compound	symmetry	method	states at the Fermi level [per eV per atom]
Zr2NbAl2	P4/mbm	DFT-r2SCAN	0.79
La2Fe2P2N	C2/m	DFT-r2SCAN	0.46
Sc6CuAl5	Cmmm	DFT-r2SCAN	0.51
Mg2AgGa	P4/mmm	DFT-r2SCAN	0.31
Ti5RhPt2	P-4m2	DFT-r2SCAN	0.67
LaYCu2GeSi	P3m1	DFT-r2SCAN	0.27
CaPdZn	C2/m	DFT-r2SCAN	0.40
YPd2Zn	Pmmn	DFT-r2SCAN	0.37
Ca8PdAg2	C2/m	DFT-r2SCAN	0.85
CoRhP	Pnma	DFT-r2SCAN	0.55
Sr2MnNi3As4	P-4m2	DFT-r2SCAN	0.34
Rh4PtZn2Ga	P4/mmm	DFT-r2SCAN	0.90
Sc3Zn11	Immm	DFT-r2SCAN	0.48
Zr3Pd2PtAl3	P-62m	DFT-r2SCAN	0.30
pyrite-type osmium dioxide	-	DFT-r2SCAN	0.43
TiAuGa2	P4/mmm	DFT-r2SCAN	0.46
LaCo2GeP	I4mm	DFT-r2SCAN	0.51
cubic tantalum carbide	-	DFT-r2SCAN	0.30
Ca2Zn3GaAl4	P-4m2	DFT-r2SCAN	0.31
CaLa2Al9	R-3m	DFT-r2SCAN	0.51
Mg2ZrIn3	Cmmm	DFT-r2SCAN	0.31
La4PdPt2	C2/m	DFT-r2SCAN	0.62
Sr2MgIrGa2	Ibam	DFT-r2SCAN	0.55
V2CTe2	P-3m1	r2SCAN+rVV10	0.41
EuScIn6	P4/mmm	DFT-r2SCAN	0.47
Ti6ZnTe2	P-62m	DFT-r2SCAN	0.46
YRu2Ga2	I4/mmm	DFT-r2SCAN	0.46
Ba5La	P2/m	DFT-r2SCAN	1.02
Y3Ag4Al2	C2/m	DFT-r2SCAN	0.58
Ca2Rh3Ir2B4	Fmmm	DFT-r2SCAN	0.36
Y5Bi4As	I4/mmm	r2SCAN+rVV10	0.11
Sr2Pt	Fm-3m	DFT-r2SCAN	0.10